DFT results

Calculations on Sc3Ga2Al (P4/mmm) with r²SCAN (remark: metallic, and in good metals electrons carry most of the heat) yield a bulk/shear modulus ratio of 2.16, a longitudinal acoustic velocity of 5.47 km/s, a shear wave velocity of 2.93 km/s, a mean acoustic wave velocity of 3.27 km/s, a Debye temperature T_D of 366 K and a glass limit of κ_lat of 0.89 W/m·K.